Computed values

Task: estimate the TASK result for H_i near the a-La2O3/a-HfO2 interface (site in a-La2O3 at 1.2 Å from interface no. 1, bound to 1 O in the +1 state and to 3 La in the -1 state) (remark: one site in one model; a metastable level in HSE06; includes a wider rearrangement of the stack; the H stays a proton, with its electrons on the stack's own atoms; not converged with the cell's size; the same calculation in HSE06 missed its lab check).
Answer: +1/0 CTL referenced to the VBM of amorphous La2O3 3.60 eV and 0/-1 CTL referenced to the VBM of amorphous La2O3 0.92 eV

Q: What does LC-ωPBE-D3(BJ)/SMD//B3LYP-D4 give for the SiH2(OH)-Si(SiH3)2GeH3/HF2⁻ etch reaction (SiGe cluster model, Si-Si bond breaking, aqueous) (microsolvated by 3 extra waters, 1 mol/L etchant, associative route) (remark: this method missed its lab check; no saddle was found, so a constrained structure stands in for it)?
A: The free energy of the Si–F bond-forming transition state TS1 relative to the isolated reactants at 25 °C is 57.3 kJ mol⁻¹ and the Gibbs free energy ΔG at 25 °C of the second transition state, in which the Si–Si bond breaks, referenced to infinitely separated reactants is 59.1 kJ mol⁻¹.